DFT results

formula, symmetry, case, theory, remark, result, experimental value
beta-Mn2V2O7, C2/m, "(110) surface, ending in O over O and Mn, from the bulk band edges", r2SCAN+U, -, conduction band minimum below the vacuum level 4.86 eV, "Mn2V2O7 (phase not stated): electron affinity = 3.9 eV (intrinsically n-doped film, UPS and optical gap)"
HZO, Pc, "Sr_Hf–Al_Hf complex, an ordered alloy", r²SCAN, the host may rearrange around Al_Hf–Sr_Hf(-1), metastable E(-/2-) - E_VBM 1.18 eV, -
HfO2, Pca21, F on O's site next to interstitial O, HSE06, the host may rearrange around F_O–O_i(+1), E_b for F_O• + O_i× ⇌ (F_O–O_i)• (> 0 is attractive) 0.15 eV, -
(11-20) CdAlBiTe surface, R3m, CdAlBiTe termination above CdAlBiTe, r2SCAN+rVV10, -, E_surf 0.45 J/m², -